First-principles data

Crystal & Space group & Case & Functional & Remark & Result \\
\hline
aqueous cleavage of the Ti-N bond of Ti(OOH)(OH)2-NHTi(OH)3 (a cluster model of titanium nitride in peroxide) by HF with H3O⁺ & - & microsolvated by 3 additional waters, etchant at 1 mol L⁻¹ with its components already associated, alternative to the lowest-energy path found, new group first adds to the metal & ωB97M-V/SMD//B3LYP-D4 & this method missed its lab check; rough, as a constrained structure stands in for a saddle; the metal has fewer neighbors than in many solids, so may react far more easily than its film; the metal may hold too few waters; ωB97M-V's barriers on metals are below measured ones; forms with a further bridge, which can be much lower, were left out & Gibbs free energy barrier at 25 °C (largest rise from the reactants or any preceding minimum) 28.4 kJ/mol \\
IrSi & #62 & (110) facet, outer planes as cut: Si/Si/Ir2/Si at depths of 0.0/0.4/0.9/1.4 Å, axes: 5.6 × 3.3 × 6.3 Å & r2SCAN+rVV10//rev-vdW-DF2 & not checked against measurements & surface energy (at mid-range chemical potentials) 2.24 J m⁻² \\
amorphous In2O3 & - & - & r2SCAN meta-GGA & a learned potential made the glass; not checked against measurements & mean mn* 0.190 m₀ \\
fcc Ir Σ9 (221)[1-10] symmetrical tilt grain boundary containing Al & - & solute in place of Ir, solute density per area 1.13 nm⁻² & PBEsol with spin–orbit coupling + Landauer transport & the same calculation in r2SCAN missed its lab check on pure metals' clean boundaries; may not be converged & RA_doped − RA_clean 0.086 fΩ m²; Sharvin-corrected specific resistance 0.757 fΩ m²; electron reflection coefficient R (mean) 58.6 %; areal Landauer conductance 0.7745 ×10¹⁵ S/m² \\
the gas-phase ion-pair formation e⁻ + YCl3(C2H4) → YCl2(C2H4)⁺ + Cl⁻ + e⁻ & - & - & ωB97M-V//ωB97X-D3(BJ) & not checked against measurements & thermodynamic energy threshold E_thr at 0 K 7.82 eV \\
slab model of the tetragonal ZrO2 (110) surface (P42/nmc, free-standing, 6 cation layers) & - & indexing cell 3.6 Å × 3.6 Å × 5.2 Å, O-to-NH substitution density of 2 per 26 Å² per side & one-shot HSE06 on r2SCAN+rVV10 orbitals and geometries & not checked against measurements; it may have no barrier to the lower form; only metastable & surface energy (mean of both faces, relative to the crystal and free NH3 and H2O at 0 K) 2.79 J m⁻²; energy with respect to the bulk monoclinic (P21/c) phase and isolated NH3 and H2O molecules at 0 K 863.2 meV per cation; ΔE_rxn of the bare slab with NH3, evolving H2O, per O exchanged for NH (negative if exothermic) 0.826 eV \\
ZrO2:Fe (Pca2₁, 18.8% cation-site substitution, 4.69% of O sites vacant for charge balance) & - & stress-free, one Zr26Fe6O61 SQS, monodomain, 1 = long axis, 3 = polarization direction with fluorite as the nonpolar reference & DFT (PBEsol) & not checked against measurements; the gap is narrow, which makes responses unsure & stress-form piezoelectric constant (e33) -2.25 C/m2; stress-form piezoelectric constant (e31) -2.47 C/m2; stress-form piezoelectric constant (e32) -2.08 C/m2; stress-form piezoelectric constant (e15) -0.33 C/m2; stress-form piezoelectric constant (e24) 0.51 C/m2 \\
a-InGaZnO4 & - & O atom (bonded to 1 Ga and 2 Zn; 3.90 Å from the defect) at an O vacancy holding one H (charge -1; as H on metal; the missing O was bonded to 3 In and 1 Zn; nearest metals Zn at 1.6 Å, In at 1.9 Å, In at 2.4 Å, In at 2.4 Å and Ga at 3.5 Å) & LAK on r2SCAN geometries & such values missed their lab check; a learned potential made the glass; metals trap two of the electrons, and in HSE06 such forms are almost never as stable as charge +1 & C_Q (e²qQ/h) of ¹⁷O 5.52 MHz \\
Ce-doped tetragonal ZrO2 (P42/nmc) with 9.38% of the cation sites substituted & - & fully relaxed Zr29Ce3O64 supercell, one special quasi-random structure & DFT-LDA & the same calculation in r2SCAN+rVV10 missed its lab check & tr(ε^S)/3 (static, relative) 37.5; smallest principal component of the clamped static dielectric tensor 23.7; median principal value of the static relative permittivity tensor, constant strain 40.9; maximum principal static dielectric constant, strain-clamped 48.0 \\
Mo & Im-3m & free-standing 2.9 nm thick (110) film, 13 atomic layers, with 7.1 N atoms/nm² adsorbed in an ordered layer on the top face, 300 K, current along [1-1-1] & r2SCAN meta-GGA & not checked against measurements & G_ball/W (ΔEF = -0.2 eV) 36.4 G₀/nm; G_ball/W (ΔEF = -0.1 eV) 37.3 G₀/nm; G_ball/W (ΔEF = +0.1 eV) 36.1 G₀/nm; G_ball/W (ΔEF = +0.2 eV) 39.7 G₀/nm \\
WSi2 & I4/mmm & Co migration by the interstitial mechanism & r2SCAN meta-GGA & not checked against measurements; may not be converged with the cell's size & E_sol of Co at the highest saddle point (μ_Co = E_bulk) 6.29 eV \\
the gas-phase reaction Al(CH3CH(CH3)O)(CH3)2 + Si(OH)3(Si(OH)3) → Al(Si(OH)3)(CH3)2 + Si(OH)3(OCH(CH3)2) & - & second reactant: a molecular model of an oxygen vacancy, which is an Si-Si bond; surface modeled: silica & PBE0-D3(BJ)//ωB97X-D3(BJ) & not checked against measurements; the pair has a much lower bound form, so the molecule may stay on the site instead & ΔH_rxn at 298 K 21.6 kJ/mol \\